First-principles data

crystal  space group  system  lab value  method  remark  surface energy [J/m²]
Ta7Cr6  R-3m  (10-11) surface, 12.6 Å film  -  r2SCAN meta-GGA  -  3.24
WRu2Zn  Fm-3m  (110) surface, 4.3 Å film  -  vdW-DF3-opt1  doubtful: it includes the strain energy of another functional's geometry  2.59
orthorhombic CaZrO3  Pnma  (001) surface, 8.3 Å film  -  MS1  doubtful: it includes the strain energy of another functional's geometry  1.16
TiAlNb2C4  C2/m  (010) surface, 4.6 Å film  -  r2SCAN meta-GGA  -  3.44
In2AlN3  P-3m1  (11-20) face, d_slab = 9.4 Å  -  r2SCAN meta-GGA  -  1.78
Fe2Pt2Pd5  C2/m  (010) surface, 7.6 Å film  -  r2SCAN meta-GGA  -  1.94
RuIr3  P63/mmc  (10-10) surface, 9.4 Å film  -  HSE06 hybrid DFT  doubtful: it includes the strain energy of another functional's geometry  2.89
Au8Ga3Sn2  C2/m  (100) surface, 6.7 Å film  -  HSE06 hybrid DFT  doubtful: it includes the strain energy of another functional's geometry  0.66
AuCu4  I4/mmm  (110) surface, 7.7 Å film  Cu0.8Au0.2 (alloy): mean surface energy 1.16 J/m² (1123 K)  r2SCAN meta-GGA  -  1.46
SrHOI  Pnma  (010) surface, 6.3 Å film  -  r2SCAN+D3(BJ)  -  0.62
Mn3Fe  P63/mmc  (10-11) surface, 11.5 Å film  -  r2SCAN meta-GGA  -  3.55
Hf2ZrC2N  P3m1  (11-20) face, d_slab = 4.9 Å  -  r2SCAN meta-GGA  -  3.71
KCuS  Pnma  (001) face, d_slab = 15.5 Å  -  r2SCAN meta-GGA  -  0.37
La2WMoC3  Cm  (010) face, d_slab = 3.4 Å  -  r2SCAN meta-GGA  -  1.56
ordered Mg0.75Zn0.25O  P4/nmm  (100) face, d_slab = 7.5 Å  -  vdW-DF3-opt2  doubtful: it includes the strain energy of another functional's geometry  2.23
Fe4Ir  I4/m  (110) surface, 13.7 Å film  -  PET-OMat-S (machine-learned potential)  -  2.55
HgZn2Se3  Cc  (010) face, d_slab = 6.2 Å  -  PET-OMat-S (machine-learned potential)  -  0.24
Zr2InN  R-3m  (11-20) face, d_slab = 8.1 Å  -  HSE12s  doubtful: it includes the strain energy of another functional's geometry  1.71
ordered Mg0.5Cd0.5S  Pmmn  (010) face, d_slab = 7.9 Å  -  DFT (PBEsol)  -  0.45
arsenopyrite-type IrN2  -  (001) face, d_slab = 4.6 Å  -  DFT-LDA  doubtful: it includes the strain energy of another functional's geometry  1.46
Li2UN2  P-3m1  (11-20) face, d_slab = 6.9 Å  -  DFT-LDA  doubtful: it includes the strain energy of another functional's geometry  1.50
CaO  P6_3/mmc  (10-11) face, d_slab = 8.3 Å  CaO (Fm-3m): mean surface energy 1.31 J/m² (heat of solution)  rigid-ion Morse (force field)  -  1.18
ScCoGe  P-62m  (10-10) surface, 11.0 Å film  -  DFT-LDA  doubtful: it includes the strain energy of another functional's geometry  2.34
Mg2SnSiP4  I-4  (100) surface, 14.5 Å film  -  HSE06 hybrid DFT  -  1.01